With DFT-LDA, we obtain for a neutral selenium interstitial in cobalt silver selenide (Co₄AgSe₈) (space group I4̄m2, no. 119) (26-atom cell, from the pure elements) (remark: doubtful: it includes the strain energy of another functional's geometry) an energy of formation of 0.15 eV.
With SevenNet-0 (machine-learned potential), we obtain for a silicon dopant on a platinum site in NiAs-type PtSn (1 in 16) a substitutional energy of 1.10 eV.